DFT results

LaSiGeTaO8 (#119) | MACE-MPA-0+D3(BJ) (machine-learned potential) | volume: 12.3 Å³ per atom